Task: estimate the DFT (r2SCAN) result for the (100) surface of ZrO2 (P42/nmc) (tetragonal structure, 18.0 Å slab, relaxed in the 1×1 cell, cut between atomic planes 1.80 Å apart, with Zr and O outermost on both sides, for the outermost O atom) (remark: may depend on the slab's thickness).
Answer: outward displacement from the bulk site 0.17 Å, lateral displacement from the bulk site 0.86 Å, Bader charge -1.32 e and shortest O-Zr distance 2.114 Å

Q: What does optB88-vdW//rev-vdW-DF2 give for the reaction Cu(P(CH3)3)(Cp)* → Cu(P(CH3)3)* + (Cp)* on Al-terminated θ-CuAl2(001) precovered with 15.9 Al per nm² (1.83 nm² cell) (remark: the same calculation in rev-vdW-DF2 missed its lab check on clean surfaces' barriers; an adsorbed state may be short-lived; the saddle has no imaginary mode on a rigid slab; the saddle is mainly another motion than the bond's breaking)?
A: The activation barrier from the adsorbed reactant is 0.20 eV.

Task: estimate the ωB97X-D3(BJ) result for the gas-phase RuF5···Al(C2H5)3 adduct formed prior to ligand exchange to Ru(C2H5)F4 and Al(C2H5)2F (quartet).
Answer: F-Al Mayer bond order (additional bond between the two reactants) 0.46, total Hirshfeld charge on the first reactant's atoms -0.32 e and net spin population on the first reactant's atoms 2.00

Task: estimate the dielectric-dependent r2SCAN hybrid on r2SCAN geometries result for Ti_i at the 90° Shockley partial in germanium (Fd-3m) (Burgers vector 1/6⟨112⟩, line along ⟨110⟩, glide plane (111), core structure: glide set, with the double-period reconstruction, one defect per 16.1 Å of line) (remark: the same calculation in r2SCAN missed its lab check in Si; an electronic state is unsure).
Answer: binding energy to the dislocation (positive if they attract, Fermi level at mid-gap, charge 0 at the core and +1 in the bulk) 0.90 eV

Task: estimate the r2SCAN+rVV10 result for the reaction Ga-O + H2S → Ga-SH + H-O of one molecule with one Ga-O bond in amorphous Ga2O3 network (lowest found in a search over such bonds) (remark: this method missed its lab check on reaction energies; a learned potential made the glass; the search is unsure in glasses with a metal; the attacked bond doesn't fully break).
Answer: reaction energy (from the free gas and the empty glass, negative if favourable) -1.11 eV

Task: estimate the PBE0-D3(BJ)//ωB97X-D3(BJ) result for the gas-phase silylation Ni(EtCp)2 + SiH4 → Ni(EtCp)(SiH3) + EtCpH (EtCpH: 1-ethylcyclopentadiene) (remark: not checked against measurements).
Answer: reaction enthalpy at 298 K 129.8 kJ/mol

Q: What does r2SCAN+rVV10//rev-vdW-DF2 give for the reaction SiH3N(CH3)2* → N(CH3)2* + SiH3* on Co/Si-terminated CoSi(100) precovered with 1.9 (EtCp) per nm² (1.56 nm² cell) (remark: the same calculation in rev-vdW-DF2 missed its lab check on clean surfaces' barriers; the energy of spin polarization is rev-vdW-DF2's; only an estimate, as no saddle converged; the slab's lower magnetic state isn't used)?
A: The energy of the transition state relative to the gas-phase reactant is -0.68 eV.

Q: What does HSE06 on r2SCAN geometries give for an O atom (bonded to 1 In, 1 Ga and 1 Zn at 1.86 to 2.06 Å) in a-InGaZnO (In:Ga:Zn = 1:4:1) (defect-free, quenched sample 7) (remark: such values missed their lab check; a learned potential made the glass; the sign means little, as η is near 1)?
A: The quadrupole coupling C_Q of ¹⁷O is 4.07 MHz.

Q: What does RPBE//r2SCAN+rVV10 give for the reaction O(surface) + H2S(g) → S(surface) + H2O(g) on initially bare rutile TiO2(110), after replacing 1.7 O per nm² by S (1.15 nm² cell) (remark: not checked against measurements; sensitive to the slab's thickness)?
A: The mean reaction energy (from zero up to this coverage) is 0.89 eV and the mean reaction energy (from 0.9 per nm² up to this coverage) is 0.99 eV.

Q: What does hybrid DFT (HSE06) give for Ca substituting for Al next to a Cu interstitial (Ca_{Al}–Cu_{i}) in α-aluminium oxide (R-3c) (charge +1, spin 1/2, about C1 symmetry, nucleus: O with 4 Al at 1.89 to 2.09 Å and 1 Cu at 2.03 Å, 2.03 Å from the atom with the most spin)?
A: The principal ¹⁷O hyperfine value (smallest in size) is -4.63 MHz, the principal ¹⁷O hyperfine value (middle in size) is -4.75 MHz, the principal ¹⁷O hyperfine value (largest in size) is -23.2 MHz and the core-polarization part of the isotropic ¹⁷O hyperfine coupling is 4.23 MHz.

Task: estimate the DFT (r2SCAN) result for layered hexagonal (held flat) GaN with Mg on 4.17% of the cation sites and Sn on 4.17% of the cation sites (stress-free, one quasi-random Ga44Mg2Sn2N48 cell) (remark: the same calculation in HSE06 missed its lab check).
Answer: theoretical band gap (counting any defect levels) 1.65 eV

Q: What does DD-PBE0 on HSE06 geometries give for a Si antisite on the Hf site next to a H interstitial (Si_{Hf}–H_{i}) in hafnon (hafnium orthosilicate) (charge +2, spin 1/2, about C1 symmetry, nucleus: Hf with 8 O at 2.05 to 2.56 Å, 2.15 Å from the atom with the most spin) (remark: the isotropic part lacks core polarization)?
A: The isotropic ¹⁷⁷Hf hyperfine coupling a is -16.5 MHz and the axial ¹⁷⁷Hf hyperfine coupling b (A∥ = a + 2b) is 0.60 MHz.

Task: estimate the DFT (r2SCAN) result for an O atom (bonded to 2 In and 1 Zn at 1.93 to 2.19 Å) in amorphous In-Ga-Zn oxide (In:Ga:Zn = 2:1:2) (defect-free, quenched sample 5) (remark: such values missed their lab check; a learned potential made the glass).
Answer: quadrupole coupling C_Q of ¹⁷O 5.43 MHz and field-gradient asymmetry η 0.19

Q: What does DFT (r2SCAN) give for interstitial Te in zinc-blende CdTe (F-43m) (charge 0)?
A: The Bader charge of Te (mean over 2 atoms 4.9 Å from the defect's centre) is -0.58 e, the Bader charge of Cd (mean over 2 atoms 5.3 Å from the defect's centre) is 0.61 e and the Bader charge of Cd (mean over 2 atoms 5.4 Å from the defect's centre) is 0.60 e.

Q: What does r2SCAN+rVV10 give for the etch step *AsH2 + *AsH → *As + AsH3(g) (AsH3 forming from AsH2 and a neighbouring AsH; once the site has reacted with 3 HBr) on GaAs(110) (clean surface) (1.35 nm² cell) (remark: the product's form varies between like surfaces)?
A: The change in the cell's outward dipole (after the step, with any gaseous product gone, from the surface before the step) is -0.11 e Å.

Task: estimate the r2SCAN on HSE06 geometries result for Cd substituting for Ga next to a P-site vacancy (CdGa–VP) in gallium(III) phosphide (charge +1, spin 1/2, about Cs symmetry, nucleus: Ga with 4 P at 2.36 to 2.39 Å, 3.7 Å from the atom with the most spin, mean of 2 alike) (remark: this charge is never the stable one).
Answer: net spin on the atom (in its Voronoi cell) 0.007 electrons